Computed values

Within HSE06, a pair made of Mg incorporated on the B sublattice and a N vacancy in cubic boron nitride (space group F4̄3m) (charge +1, spin 1/2, about C3v symmetry, nucleus: B with 4 N at 1.55 to 1.57 Å, 2.56 Å from the atom with the most spin, mean of 3 alike) (remark: the sign means little, as η is near 1) is found to have a quadrupole coupling eQVzz/h of ¹¹B of -0.41 MHz and a field-gradient asymmetry η of 0.95. Within HSE06, a pair made of Al incorporated on the Si sublattice and B incorporated on the C sublattice in 4H-silicon carbide (space group P6₃mc) (4H polytype, charge -1, spin 1/2, on the hexagonal site of Si and the quasi-cubic site of C, about Cs symmetry, nucleus: B with 3 Si at 1.91 Å and 1 Al at 2.12 Å, part of the defect and with the most spin) is found to have a quadrupole coupling eQVzz/h of ¹¹B of 2.27 MHz, a field-gradient asymmetry η of 0.02, a net spin on the atom (in its Voronoi cell) of 0.471 electrons, a net s spin on the atom (in its PAW sphere) of 0.015 electrons and a net p spin on the atom (in its PAW sphere) of 0.253 electrons.